Simulation summary

DFT-HSE06 predicts that Ge on Zn's site with added H near the interface of amorphous Al2O3 on amorphous InGaZn4O7 (2.3 Å into the amorphous InGaZn4O7 from interface 1) (remark: one site in one model; a metastable level; includes a wider rearrangement of the stack; this method missed its lab check) has a transition level above valence band of amorphous InGaZn4O7 (+2/+1) of 1.35 eV. TASK predicts that a Zn vacancy with added 2 H near the interface of amorphous HfO₂ on amorphous InGaZn₄O₇ (d_int = 2.2 Å (in a-InGaZn₄O₇, from interface #1)) (remark: one site in one model; a metastable level in HSE06; the glass itself may hold the carrier; the passivant doesn't stay bonded at the defect; the defect moves or rebonds away from this site; includes a wider rearrangement of the stack; the same calculation in HSE06 missed its lab check) has a transition level above valence band of amorphous InGaZn4O7 (+3/+2) of 0.61 eV and a transition level above valence band of amorphous InGaZn4O7 (+2/0) of 0.26 eV.